Computed values

Task: estimate the r2SCAN+rVV10 result for CuSeS3 (P1).
Answer: atomic volume 21.6 Å3/atom

Q: What does DFT (r2SCAN) give for tetragonal Sm2MoMn2FeGe4 (P-4m2)?
A: The bulk modulus B_0 is 101 GPa.